Computed values

ScNiIn in Pmma by r²SCAN -> density 6.81 g/cm³, energy above competing phases 1 meV/atom, cohesive energy 4.21 eV/atom, states at Fermi level 0.72 per eV per atom
Lu6Zr13N20 in R-3m by r²SCAN -> density 8.61 g/cm³, energy above competing phases 33 meV/atom, cohesive energy 6.96 eV/atom, states at Fermi level 0.23 per eV per atom